Q: What does r2SCAN shifted to the HSE06 gap give for RbGaBP2O8(OH) (P21/c)?
A: The direct optical absorption onset E_onset at 1 μm⁻¹ is 7.72 eV, the calculated onset–gap separation (E_onset − E_gap) is 0.81 eV, the direct optical absorption onset E_onset at 10 μm⁻¹ is 8.57 eV, the direct optical absorption coefficient α at λ = 589 nm is 0.00 per μm and the theoretical maximum power conversion efficiency of a 0.5 μm thick solar cell from direct absorption is 0.0 %.

Task: estimate the r2SCAN result for Sr2PtAu3Ge4 (P-4m2).
Answer: calculated Eg^SOC 0.00 eV

Task: estimate the r2SCAN result for the 119Sn Mössbauer spectrum of EuCu2Sn2 (C2/m).
Answer: δ(Sn) relative to CaSnO3 or SnO2 1.90 mm/s, Sn quadrupole splitting -1.69 mm/s, Vzz(Sn) 18.2 ×10²¹ V/m² and EFG asymmetry parameter η at the Sn site 0.88

Task: estimate the r2SCAN result for Sr3IrAg (C2/m).
Answer: strontium 4d density of states at the Fermi energy per eV per strontium atom 0.50, iridium 5d density of states at the Fermi energy per eV per iridium atom 0.37 and silver 4d density of states at the Fermi energy per eV per silver atom 0.016

Task: estimate the r2SCAN+U result for TaMo2O6 (P4_2nm).
Answer: net magnetization 0.0 μB/atom

Task: estimate the r2SCAN shifted to the HSE06 gap + spin-orbit coupling result for Rb2KBi2Cl9 (P321).
Answer: direct optical absorption onset E_onset at 1 μm⁻¹ 3.10 eV, calculated onset–gap separation (E_onset − E_gap) 0.18 eV, direct optical absorption onset E_onset at 10 μm⁻¹ 3.27 eV, direct optical absorption coefficient α at λ = 589 nm 0.00 per μm and theoretical maximum power conversion efficiency of a 0.5 μm thick solar cell from direct absorption 3.2 %

Q: What does r2SCAN give for Y4Rh3Au (P4/mmm)?
A: The color coordinate L* is 73, the CIE 1976 a* coordinate is 10, the b* is 14 and the chroma (C*ab) is 17.

Task: estimate the r2SCAN+rVV10 result for NaLiGeBr4 (Imma).
Answer: electron occupation of the 4s subshell per germanium atom 2.0, DOS-weighted average of E − E_VBM over occupied Ge 4s states -6.08 eV, electron occupation of the 4p subshell per germanium atom 1.6, electron occupation of the 4p subshell per bromine atom 5.5 and DOS-weighted average of E − E_VBM over occupied Br 4p states -2.07 eV